Calculated properties

crystal  space group  case  functional  remark  result
Zn25Fe2Se27  Imm2  close pair  r2SCAN+rVV10  doubtful: it includes the strain energy of another functional's geometry  pair interaction energy (negative = attractive) -0.326 eV
zirconium diboride (ZrB2)  No. 164  Mo-on-Zr substitution, 1 in 18  PBEsol  -  D(E) averaged from about 0.4 eV below to about 0.4 eV above E_F 0.154 states/eV per atom